At the TPSSh level, AgC₂N₃ [Cmcm, no. 63] (ε_[001] = +1%, uniaxial) shows a computed band gap of 3.75 eV.
At the DFT-HSE06 level, LaOPZn [R3̄m, no. 166] shows a computed band gap of 1.99 eV. Measurements on LaOPZn (phase not stated) find an optical gap of 1.7 eV (direct allowed; weak absorption tail below 3 eV, assigned with bulk data and calculations, optical absorption).